First-principles data

When AlGaPSb (space group Pm) is calculated with DFT-PBEsol, the calculated band-gap energy is 0.00 eV.
When C<sub>7</sub>H<sub>3</sub>IN<sub>4</sub> (space group P2<sub>1</sub>, No. 4) (at 4.5 GPa) is calculated with rVV10, the calculated minimum direct band gap is 1.949 eV.